Q: What does DFT-PBEsol give for Mn2Co2Pd2GaAl (P-4m2)?
A: The elastic tensor component C13 is 159.1 GPa, the elastic tensor component C33 is 229.1 GPa, the elastic tensor component C44 is 113.2 GPa, the max. atomic spin moment m_s is 3.459 Bohr magnetons, the Poisson's ratio (Voigt–Reuss–Hill average) is 0.327 and the longitudinal acoustic velocity (polycrystalline average) is 5.637 km s⁻¹.

Task: estimate the DFT-r2SCAN result for IrPt2Ge4 (C2/m, monoclinic).
Answer: average volume per atom 17.0 Å3/atom